HSE06 predicts that Ba4Pd5Rh3Cd4 (Cm) has a calculated energy gap of 0.0 eV. r2SCAN+D3(BJ) gives Li substituting for Si (Li_Si) (site 1 of 2) in SiO2 (P212121) (substitution level 1/8) (remark: doubtful: it includes the strain energy of another functional's geometry) a substitution energy E_sub of 10.9 eV. HSE06 predicts that Mg3Ru2PtSn3 (P-62m) (remark: doubtful) has a D(E) averaged from about 0.2 eV below to about 0.2 eV above E_F of 0.400 states/eV per atom. r²SCAN gives a neutral Al vacancy (site 2 of 2) in In2AlN3 (R3) (24-atom cell) an average outward movement of the atoms coordinating the defect site of 0.588 Å and a largest displacement magnitude among host-lattice atoms of 1.005 Å. r2SCAN+D3(BJ) gives P2Te3 (C2/m) a D(E) averaged from about 0.4 eV below to about 0.4 eV above E_F of 0.174 states/eV per atom, a Hill-averaged shear modulus G_H of 23.96 GPa, an E_VRH of 58.93 GPa and a Poisson's ratio (Voigt–Reuss–Hill average) of 0.230. SevenNet-l3i5 (machine-learned potential) predicts that SrNi2Zn3 (Cmcm) has a K_0 of 76 GPa. v2-sregTM gives a neutral Mn-site vacancy (V_Mn) in intermetallic MnAl5 (P6322) (36-site supercell) a D(E) averaged from about 0.4 eV below to about 0.4 eV above E_F of 0.415 states/eV per atom, a spin polarization near the Fermi level of 11.27 %, a net spin magnetisation per cell of 4.241 μ_B and a maximum site-projected spin moment of 1.175 μ_B. r²SCAN predicts that neutral Fe on the Pt site (Fe_Pt) in intermetallic Mn2Fe3PtNi2 (Pm) (32-atom simulation cell, with respect to the elemental phases) has an E_form of 1.3 eV. HSE06 gives a neutral Cu-site vacancy (V_Cu) in intermetallic Pd6CuGa (P4/mmm) (32-site supercell) a D(E) averaged from about 0.4 eV below to about 0.4 eV above E_F of 0.691 states/eV per atom. r²SCAN gives In2BiSbS4 (P2/m) a D(E) averaged from about 0.4 eV below to about 0.4 eV above E_F of 0.155 states/eV per atom and an energy of mixing ΔE_mix (reference states: InBiS2 and InSbS2, both in space group R-3m) of -1.412 meV atom⁻¹. r²SCAN gives Cu2SiSSe2 (Cmc21) a mean atomic volume of 19 A^3/atom. HSE06 gives neutral B at an interstitial site (B_i) in intermetallic AgCu4Al3 (Pmma) (32-atom simulation cell, with respect to the elemental phases) (remark: doubtful: it includes the strain energy of another functional's geometry) an E_form of 2.9 eV. PBEsol predicts that V substituting for Ti in Sc3Ti2TaN6 (C2/m) (1 in 6) has a substitution energy E_sub of 1.6 eV. PET-OMAD-S (machine-learned potential) gives Ir4Bi3AsS4 (R3) a Hill-averaged shear modulus G_H of 85.04 GPa, an E_VRH of 214.2 GPa, a maximum zone-centre phonon frequency ω_max of the modelled cell of 357.5 cm-1, an energy of mixing ΔE_mix (reference states: IrBiS and IrAsS, both in space group P213) of 38.70 meV atom⁻¹, a Poisson's ratio (Voigt–Reuss–Hill average) of 0.259 and an isotropic aggregate V_P of 4.674 km s⁻¹. r²SCAN gives Ag4Al3GaSe8 (P1) a directionally averaged hole effective mass (harmonic mean) of 0.474 m0 and an energy of mixing ΔE_mix (reference states: AgAlSe2 and AgGaSe2, both in space group Pna21) of 0.717 meV atom⁻¹. BEEF-vdW predicts that the (11-20) surface of vanadium iron antimonide (VFeSb) (P63/mmc) (8.7 Å slab) (remark: doubtful: it includes the strain energy of another functional's geometry) has a surface energy γ of 0.8 J/m2.